(111) face of silicon with one hydrogen atom chemisorbed on each outermost atom, band of the antisymmetric Hf-Cl stretch of Cl bonded to Hf (2 modes per cell) at the reacting site after the step Si-H* + HfCl4 → Si-HfCl3* + HCl, slab model with a cell area of 1.2 nm²
functional: rev-vdW-DF2
remark: not checked against measurements; the product may have lower forms
IR intensity per cell with the field normal to the surface: 0.0 km/mol